DFT results

Ba₃SrPb₂O₈ (space group Amm2) by LAK (remark: doubtful: it includes the strain energy of another functional's geometry) => E_form -2.3 eV/atom
Pb2Cd3SnSe6 (space group P3m1) by LAK => E_form -0.6 eV/atom
CoAl₂Sn₂ (space group C2/m) by DFT (LDA) (remark: doubtful: it includes the strain energy of another functional's geometry) => E_form -0.1 eV/atom
Na₂CdSnCl₆ (space group R3) by DFT-PBEsol => E_form -1.4 eV/atom
Pt3PdNi4 (space group Pmm2) by MACE-MPA-0 (machine-learned potential) => E_form 0.0 eV/atom
Ta₄AlGe (space group I422) by vdW-DF3-opt2 (remark: doubtful: it includes the strain energy of another functional's geometry) => E_form -0.2 eV/atom
CrMoB₂ (space group Amm2) by SevenNet-0 (machine-learned potential) => E_form -0.6 eV/atom
Mg5BeNiO8 (space group Immm) by DFT-PBEsol => E_form -2.3 eV/atom